Calculated properties

the gas-phase protolysis MoO2I2 + H2O2 → MoO2(OOH)I + HI | transition-state theory with Eckart tunneling on r²SCAN-D4//ωB97X-D3(BJ) (remark: the same calculation in ωB97M-V missed its lab check on rates) | log10 rate constant (cm3 molecule-1 s-1, 100 °C, high-P limit) -18.4 | log10 rate constant (cm3 molecule-1 s-1, 200 °C, high-P limit) -17.6 | log10 rate constant (cm3 molecule-1 s-1, 300 °C, high-P limit) -17.1 | log10 rate constant (cm3 molecule-1 s-1, 400 °C, high-P limit) -16.7
amorphous SiO2 with 4.1 F per nm², N atom (bonded to 3 C; one of 2 alike) of intact adsorbed 1,3-dimethylimidazol-2-ylidene, coverage 0.69 per nm² | r²SCAN ΔSCF on r²SCAN+rVV10 geometries (remark: not checked against measurements; one small patch, and a learned potential made the glass; the surface is metastable, as it has a lower form) | N 1s core-level shift vs. N bonded to 3 C in gas-phase 1,3-dimethylimidazol-2-ylidene 1.48 eV | initial-state part of the N 1s shift (relative to N bonded to 3 C in gaseous IMe) 2.32 eV | final-state (screening) part of the N 1s shift (relative to N bonded to 3 C in gaseous IMe) -0.84 eV
reaction 1/2 [Cu(Me-amd)]2(g) + 1/2 AlI3(g) → Cu(s) + 1/2 AlI(g) + CH3CHNCH3(g) + HCN(g) + HI(g), Me-amd: N,N'-dimethylacetamidinate | RPBE//rev-vdW-DF2 (remark: this method missed its lab check, putting depositions too far uphill) | electronic energy change of the reaction, ΔE 2.53 eV | Gibbs free energy change at 200 °C for gaseous reactants and products each at 1 bar 0.36 eV | Gibbs free energy change at 300 °C for gaseous reactants and products each at 1 bar -0.03 eV | Gibbs free energy change at 400 °C for gaseous reactants and products each at 1 bar -0.42 eV
H-covered GaN(0001)-2×2 with N adatoms, reaction Mg(C5H5)2(g) + H* → MgC5H5* + C5H6(g) (exchange with a surface group; the molecule's C atom bonds to the surface group's H atom, and the rest of the molecule stays on the surface) at a surface N adatom, 1.05 nm² cell | r²SCAN+rVV10 (remark: a bond of the adsorbed molecule has already changed) | ZPE(adsorbed state before reaction) − ZPE(separated reactants) 0.00 eV
amorphous In-Ga-Zn oxide (In:Ga:Zn = 2:1:2), O atom (bonded to 1 In and 3 Zn; 2.87 Å from the defect) at interstitial H (charge -1; as H on metal; nearest metals Ga at 1.7 Å, In at 1.8 Å, Zn at 3.0 Å, In at 3.0 Å and Zn at 3.1 Å) | r2SCAN meta-GGA (remark: such values missed their lab check; a learned potential made the glass; usually not the lowest form at this charge; includes a lasting rearrangement of the glass) | C_Q(¹⁷O) -0.91 MHz | quadrupolar asymmetry parameter ηQ 0.69
TiSi [Pnma], Re migration by the vacancy mechanism, on Ti's site, paired with a vacancy of Ti, axes b < c < a | optB86b-vdW on r²SCAN geometries (remark: not checked against measurements; activation energies built on it missed their lab check) | migration barrier Em (∥ [010]) 3.41 eV | upper-bound activation energy for migration in three dimensions 3.64 eV | highest saddle-point energy for solute jumps, relative to the most stable solute–vacancy pair 3.41 eV
the gas-phase protolysis TiI4 + HBr → TiBrI3 + HI | transition-state theory with Eckart tunneling on PBE0-D3(BJ)//ωB97X-D3(BJ) (remark: the same calculation in ωB97M-V missed its lab check on rates) | log10 rate constant (cm3 molecule-1 s-1, 100 °C, high-P limit) -17.7 | log10 rate constant (cm3 molecule-1 s-1, 200 °C, high-P limit) -16.5 | log10 rate constant (cm3 molecule-1 s-1, 300 °C, high-P limit) -15.6 | log10 rate constant (cm3 molecule-1 s-1, 400 °C, high-P limit) -15.0
Ga-Zn-O in the amorphous phase (Ga:Zn at. ratio 5:1), H atom (neighbours Ga at 1.54 Å (which has 4 O); nearest O at 2.40 and 2.72 Å) at an O vacancy holding one H (charge -1; as H on metal; the missing O was bonded to 3 Ga; nearest metals Ga at 1.6 Å, Ga at 1.7 Å, Ga at 2.1 Å, Ga at 3.2 Å and Ga at 3.6 Å) | LAK on r²SCAN geometries (remark: such values missed their lab check, which had only other elements; a learned potential made the glass; metals trap two of the electrons) | ²H quadrupole coupling constant C_Q 0.082 MHz | quadrupolar asymmetry parameter ηQ 0.08
h-BN, vacancy–Si defect pair (V_N–Si_B), at the measured lattice, charge -1, spin 1/2, about C2 symmetry, nucleus: N with 2 B at 1.42 to 1.43 Å and 1 Si at 1.86 Å, 1.86 Å from the atom with the most spin, mean of 2 alike | HSE06 hybrid DFT | smallest-magnitude principal value of the ¹⁴N hyperfine tensor 6.26 MHz | ¹⁴N principal hyperfine coupling constant (middle by magnitude) 6.40 MHz | largest-magnitude principal component of the nitrogen-14 hyperfine interaction 9.40 MHz | core-polarization correction to the ¹⁴N Fermi-contact hyperfine coupling -0.64 MHz
amorphous indium gallium zinc oxide with an atomic ratio of In:Ga:Zn = 3:2:1, O atom (bonded to 4 In; 2.56 Å from the defect) at an O vacancy holding one H (charge +1; as H on metal; the missing O was bonded to 4 In; nearest metals In at 2.0 Å, In at 2.2 Å, In at 2.2 Å, In at 2.3 Å and Ga at 3.3 Å) | r2SCAN meta-GGA (remark: such values missed their lab check; a learned potential made the glass) | C_Q(¹⁷O) 2.58 MHz | quadrupolar asymmetry parameter ηQ 0.25
CH3CH2CH3 adsorbed on Pt(111) | r²SCAN+rVV10//rev-vdW-DF2 (remark: the same calculation in rev-vdW-DF2 missed its lab check) | ΔE_ads (negative for stable adsorption) -0.56 eV | ΔE_form (ref. CH₄(g) and H₂(g)) 0.95 eV
bare anatase TiO₂(001), etch step CH3F(g) → CH3 (on 1 O) + F (on 1 Ti), with the surface's Ti-O parted (CH3F breaking its C-F bond), 1.28 nm² cell | RPBE//r²SCAN+rVV10 (remark: not checked against measurements; a higher saddle may lie on the way; the saddle covers only a later part of the step; the saddle covers only part of the step; the surface is metastable, as it has a lower form) | reverse barrier 3.01 eV
amorphous indium gallium zinc oxide with an atomic ratio of In:Ga:Zn = 5:1:6, Zn atom (bonded to 5 O; 3.54 Å from the defect) at interstitial H (charge -1; as H on metal; nearest metals Zn at 1.7 Å, In at 1.9 Å, Zn at 2.2 Å, Zn at 3.3 Å and Zn at 3.3 Å) | HSE06 on r²SCAN geometries (remark: such values missed their lab check; a learned potential made the glass; usually not the lowest form at this charge) | QCC C_Q for Zn-67 -9.0 MHz
W [Pm3̄n, No. 223], A15 structure, in tension along [100], other stresses relaxed | DFT (PBEsol) (remark: not checked against measurements; in r2SCAN an instability sets in before the peak) | ε_eng at peak tensile stress 30 %
IrCl(CO)₃ on the (111) surface of iridium precovered with 21.3 boron atoms per nm², 1.03 nm² cell | rev-vdW-DF2 (remark: this method missed its lab check on clean surfaces; the surface itself rearranges; an adsorbed state may be short-lived; the search may have missed a lower arrangement of the layer) | ΔE_ads (negative for stable adsorption) -2.46 eV
In-Zn-O in the amorphous phase (In:Zn at. ratio 2:1), In atom (with a share of the trapped electrons; neighbours O at 2.13, 2.17 and 2.25 Å; nearest metal Zn at 2.65 Å; 4.25 Å from the defect) at interstitial H (charge -1; as a hydroxyl; nearest metals Zn at 2.4 Å, Zn at 2.5 Å, Zn at 2.5 Å, Zn at 2.6 Å and In at 3.0 Å) | LAK ΔSCF on r²SCAN geometries (remark: not checked against measurements; a learned potential made the glass; it may ionize in a larger cell; metals trap two of the electrons, and in HSE06 such forms are almost never as stable as charge +1; without the cell's charged background, about 0.2 eV higher per unit of positive charge) | In 3d BE shift vs. mean In BE of the defect-free film -0.65 eV
the reaction Si2Cl6* → 2 SiCl3* on Si-terminated C54-TiSi2(111) precovered with 8.8 CH3 per nm², 1.36 nm² cell | r²SCAN+rVV10//rev-vdW-DF2 (remark: the same calculation in rev-vdW-DF2 missed its lab check on clean surfaces' barriers; the surface itself rearranges; the layer rearranges into a higher form than its reference, and a lower one may exist; may include a further rebuilding of the surface; only an estimate, as no saddle converged; the clean surface's value is doubtful) | change in apparent activation energy relative to the clean surface, both measured from the gas phase 3.55 eV
amorphous indium gallium zinc oxide with an atomic ratio of In:Ga:Zn = 1:1:4, Zn atom (bonded to 4 O; 3.64 Å from the defect) at an O vacancy with one H 3.4 Å away (charge -1; as H on metal; the missing O was bonded to 1 Ga and 2 Zn; the metals nearest to the vacant site are Zn at 1.6 Å, Zn at 1.7 Å, Zn at 2.1 Å, Zn at 2.2 Å and Zn at 3.3 Å) | HSE06 on r²SCAN geometries (remark: such values missed their lab check; a learned potential made the glass; it may ionize in a larger cell; metals trap two of the electrons, and in HSE06 such forms are almost never as stable as charge +1; includes a lasting rearrangement of the glass) | QCC C_Q for Zn-67 20.3 MHz
ZrCl₄ adsorbed on chlorinated α-Al₂O₃(0001) bearing 5.1 terminal Cl and 5.1 bridging OH per nm², coverage 0.73 per nm², intact | HSE06-D3//r²SCAN+rVV10 (remark: not checked against measurements) | binding energy to the surface (negative if bound) -0.55 eV
In-Ga-O in the amorphous phase (In:Ga at. ratio 1:2), O atom (bonded to 1 In and 2 Ga; 2.67 Å from the defect) at an O vacancy holding one H (charge -1; as H on metal; the missing O was bonded to 3 Ga; nearest metals Ga at 1.6 Å, Ga at 2.1 Å, Ga at 2.9 Å, In at 3.1 Å and In at 3.4 Å) | r2SCAN meta-GGA (remark: not checked against measurements; a learned potential made the glass; metals trap two of the electrons, and in HSE06 such forms are almost never as stable as charge +1; includes a lasting rearrangement of the glass; without the cell's charged background, about 0.2 eV higher per unit of positive charge; with the core hole its sign may differ) | initial-state O 1s core-level binding energy shift relative to the O average in the defect-free film -0.27 eV | O 1s binding energy shift without final-state effects, relative to the same atom in the absence of the defect -0.23 eV
ZB InP, P–P defect pair (P_In–P_In), charge +1, spin 1/2, about C1 symmetry, nucleus: P with 3 P at 2.24 to 2.27 Å, part of the defect, 5.02 Å from the atom with the most spin | DD-PBE0 on HSE06 geometries (remark: this charge is never the stable one; the isotropic part lacks core polarization) | isotropic hfcc a(³¹P) -6.56 MHz | ³¹P anisotropic hyperfine coupling constant b (A∥ = a + 2b) 1.52 MHz
the reaction Al(CH3)2Cl* + RuCl4* → Al(CH3)2Cl2* + RuCl3* on Al/Ru-terminated RuAl(110) | harmonic transition-state theory on rev-vdW-DF2 (remark: this method missed its lab check on barriers; close to its periodic image, so may depend on the cell's size; only an estimate, as no saddle converged; further bonds break past the saddle) | log10(kf/s⁻¹) at 200 °C, per site at unit coverages -2.6 | log10(kf/s⁻¹) at 300 °C, per site at unit coverages 0.1 | log10(kf/s⁻¹) at 400 °C, per site at unit coverages 2.0
Ge(111) with a full top-site H termination (one H per top Ge atom) after adsorbing 0.8 HF per nm², reaction HF(g) → HF(surface, split or whole), 1.25 nm² cell | rev-vdW-DF2//r²SCAN+rVV10 (remark: r2SCAN+rVV10 missed its lab check on metals; a rebuilt layer, which a real surface needn't reach) | cumulative average reaction energy up to this coverage, starting from zero 0.27 eV
O vacancy near the interface of an amorphous Al₂O₃ layer on a WSe₂ monolayer, 4.8 Å into the amorphous Al2O3 from interface 1, at a site bonded to 3 Al, Fermi level at the VBM of monolayer WSe2, against O2 molecules | r²SCAN+rVV10 (remark: one site in one model; not checked against measurements) | E_form(q = +1) 6.67 eV | E_form(q = 0) 7.01 eV